Simulation summary

Mn [I-43m] by r2SCAN -> rms displacement along one axis at 298 K (Mn) 0.090 Å
stannite Cu2HgSiTe4 by r²SCAN+rVV10 -> rms displacement along one axis at 298 K (Cu) 0.133 Å, rms displacement along one axis at 298 K (Hg) 0.150 Å, rms displacement along one axis at 298 K (Si) 0.101 Å, rms displacement along one axis at 298 K (Te) 0.108 Å
B3 K2 O8 Sb1 [P21/c] by r2SCAN -> rms displacement along one axis at 298 K (K) 0.122 Å, rms displacement along one axis at 298 K (Sb) 0.066 Å, rms displacement along one axis at 298 K (B) 0.081 Å, rms displacement along one axis at 298 K (O) 0.100 Å
Ba1 Ca1 Sb2 Zn1 [Cmc21] by r²SCAN+rVV10 -> rms displacement along one axis at 298 K (Ba) 0.116 Å, rms displacement along one axis at 298 K (Ca) 0.106 Å, rms displacement along one axis at 298 K (Zn) 0.118 Å, rms displacement along one axis at 298 K (Sb) 0.098 Å
Se5 Sr6 Te1 [C2/m] by r²SCAN+rVV10 -> rms displacement along one axis at 298 K (Sr) 0.100 Å, rms displacement along one axis at 298 K (Te) 0.096 Å, rms displacement along one axis at 298 K (Se) 0.099 Å
Ir1 Na3 O4 [Cmmm] by r2SCAN -> rms displacement along one axis at 298 K (Na) 0.108 Å, rms displacement along one axis at 298 K (Ir) 0.059 Å, rms displacement along one axis at 298 K (O) 0.077 Å
Cu1 O6 Sr1 Te2 [C2/c] by r2SCAN -> rms displacement along one axis at 298 K (Sr) 0.110 Å, rms displacement along one axis at 298 K (Cu) 0.102 Å, rms displacement along one axis at 298 K (Te) 0.101 Å, rms displacement along one axis at 298 K (O) 0.124 Å
Li1 Mo1 O2 [R-3m] by r²SCAN+U -> rms displacement along one axis at 298 K (Li) 0.148 Å, rms displacement along one axis at 298 K (Mo) 0.070 Å, rms displacement along one axis at 298 K (O) 0.083 Å
Am1 Br1 O1 [P4/nmm] by r²SCAN+rVV10 -> rms displacement along one axis at 298 K (Am) 0.091 Å, rms displacement along one axis at 298 K (O) 0.097 Å, rms displacement along one axis at 298 K (Br) 0.114 Å
calcium ferrite-type CaAl2O4 [Pnma] by r2SCAN -> rms displacement along one axis at 298 K (Ca) 0.061 Å, rms displacement along one axis at 298 K (Al) 0.056 Å, rms displacement along one axis at 298 K (O) 0.060 Å
ordered Mg0.75Zn0.25O [Cmmm] by r2SCAN -> rms displacement along one axis at 298 K (Mg) 0.065 Å, rms displacement along one axis at 298 K (Zn) 0.068 Å, rms displacement along one axis at 298 K (O) 0.065 Å
Cu2 Li2 O6 Te1 [C2/m] by r2SCAN -> rms displacement along one axis at 298 K (Li) 0.136 Å, rms displacement along one axis at 298 K (Cu) 0.087 Å, rms displacement along one axis at 298 K (Te) 0.062 Å, rms displacement along one axis at 298 K (O) 0.084 Å